Simulation summary

r2SCAN+rVV10 gives the fcc Ni(100)/monoclinic InNbO4(11-1) interface (remark: this method failed a lab check: work of separation) an ideal work of separation of 1.90 J/m^2.